Pd8AuSn2 in #71, (001) facet, film thickness 6.0 Å by HSE06 => theoretical band gap 0.00 eV